Simulation summary

clean Ni(111), ordered monolayer of the thiol C12H10S (R-SH → RS* + ½ H2, R = biphenyl-4-yl), 3.85 molecules per square nanometre, with 2 in the computational cell | BEEF-vdW on rev-vdW-DF2 geometries (remark: not checked against measurements; uncertain by about 0.2 μB) | change in spin moment of the ferromagnetic slab upon adsorption: -0.4 μB per molecule